Calculated properties

Si0.5Ge0.5(100)-(2×1), with one H on each dimer atom, etch step F2(g) → F (on a further Si) + F (on the site's own Si), with the surface's Ge-Si (the named bond) parted, and Ge-H formed (the first reaction of F2 near the Si-Ge back bond of (*Ge)2(*GeH)SiH), near the site: one Ge that starts bonded to Si at 2.39, Si at 2.40, Si at 2.44 and Ge at 2.45 Å, 1.22 nm² cell; r2SCAN+rVV10 (remark: one random arrangement of the alloy); Δμ⊥ per cell (initial surface → adsorbed products, outward positive): -0.17 e Å
(100) silicon with a 2×1 dimer reconstruction and every dimer atom singly H-terminated, etch step H2O2(g) → H2O (near the surface, with no covalent bond to it) + O (on the site's neighbour Si and a further Si), with the surface's Si-Si parted (the first reaction of H2O2 near the Si-Si back bond of (*Si)2(*SiH)SiH; biaxially strained by -2%), cell area 1.14 nm²; r2SCAN+rVV10; Δμz per cell (TS − initial surface, z pointing out of the surface): -0.06 e Å
(0001)-oriented β-Si3N4 covered by NH2 and NH species at respective areal densities of 6.0 and 6.0 per nm², etch step (*N)2(*NH)Ti(NH2) + HF(g) → (*N)2(*NH)TiF + NH3(g) (HF replacing NH2; Ti in place of the reacting Si atom), cell area 1.50 nm²; r2SCAN+rVV10 (remark: the saddle covers only a later part of the step); Δμz per cell (TS − initial surface, z pointing out of the surface): -0.14 e Å
pristine α-Al2O3(1-102), etch step CHF3(g) → CHF2 (on 1 Al and 1 O) + F (on 1 Al) (CHF3 breaking its C-F bond), cell area 1.22 nm²; r2SCAN+rVV10; Δμ⊥ per cell (initial surface → adsorbed products, outward positive): -0.29 e Å